DFT results

We ran GGA-PBEsol on AuAsTe [Cm, No. 8] and found that its DOS within ~0.2 eV of EF is 0.311 states/eV per atom and its average Fermi velocity is 7.141 10⁵ m/s.

When a neutral Y antisite on the Li site in LiYF4 (lithium yttrium fluoride) [I41/a, No. 88] (relative to the pure elements, supercell of 24 atoms) is calculated with GGA-PBEsol, the ΔEf is 3.32 eV.